With harmonic transition-state theory on optB88-vdW//rev-vdW-DF2, we obtain for CH2CCCH(a) → CH2CC(a) + CH(a) on the rhodium (211) surface (remark: the same calculation in rev-vdW-DF2 missed its lab check on barriers) a log10 of the forward rate constant in s⁻¹ (200 °C) of 0.5, a log10 of the forward rate constant in s⁻¹ (300 °C) of 2.7, a log10 of the forward rate constant in s⁻¹ (400 °C) of 4.3 and a log10 of the backward rate constant in s⁻¹ (300 °C, per site at unit coverages) of -2.0.